{"formula": "wurtzite BeS", "sg": "P6₃mc", "xc": "HSE06+D3", "formation energy per atom [eV atom⁻¹]": -1.21, "measured": "BeS (zincblende, F-43m): formation enthalpy = -56 kcal/mol (298.15 K, solution calorimetry)"}
{"formula": "Na2VCl6", "sg": "R-3", "xc": "r2SCAN+rVV10", "formation energy per atom [eV atom⁻¹]": -1.75}
{"formula": "Ni₄Cu₂₀Be₂₂PbSn", "sg": "P4mm", "xc": "r2SCAN", "formation energy per atom [eV atom⁻¹]": -0.13}
{"formula": "NiPt₆Al₂", "sg": "Fmmm", "xc": "r2SCAN", "formation energy per atom [eV atom⁻¹]": -0.66}